rev-vdW-DF2 run on SiHOC(CH3)(CHC(CH3)(O)) adsorbed on Rh(111) finished: shortest C-Rh distance (adsorbate C, surface Rh) = 2.11 Å, shortest O-Rh distance (adsorbate O, surface Rh) = 2.15 Å, shortest Si-Rh distance (adsorbate Si, surface Rh) = 2.31 Å, longest intra-adsorbate C-C bond length = 1.51 Å, d_max(C-O) within the adsorbate = 1.40 Å, O–Si bond distance in the adsorbate = 1.69 Å